First-principles data

MgCd3Te3Se (space group R3m) by PET-OMAD-S (machine-learned potential) -> ΔHf -0.54 eV/atom
Ac1 Cs2 La1 Se4 (space group P2/m) by r2SCAN -> ΔHf -2.10 eV/atom
Al1 As2 B2 Sb1 (space group Imm2) by HSE06 (remark: doubtful: it includes the strain energy of another functional's geometry) -> ΔHf 0.08 eV/atom
Be4 Cd2 O1 S1 Te4 (space group C2) by r2SCAN -> ΔHf -0.66 eV/atom
ZrRuCuZn (space group Pmmm) by r2SCAN+rVV10 -> ΔHf -0.25 eV/atom
Mg1 O3 Pd1 (space group P6322) by r2SCAN -> ΔHf -1.34 eV/atom
Ag2 Ge1 Hg1 Se3 Te1 (space group Cm) by HSE06 -> ΔHf -0.27 eV/atom
Al3P2As (space group Cm) by HSE06 (remark: doubtful: it includes the strain energy of another functional's geometry) -> ΔHf -0.69 eV/atom
carbon dioxide (space group C2) by N12 (remark: doubtful: it includes the strain energy of another functional's geometry) -> ΔHf -0.94 eV/atom
Cu1 N1 V3 (space group Pm-3m) by LDA -> ΔHf -0.64 eV/atom
Al2 C2 Sr1 (space group P-3m1) by RPA@r2SCAN -> ΔHf -0.29 eV/atom
Al1 Cd1 Ir1 Ti1 (space group F-43m) by PET-OMat-S (machine-learned potential) -> ΔHf -0.43 eV/atom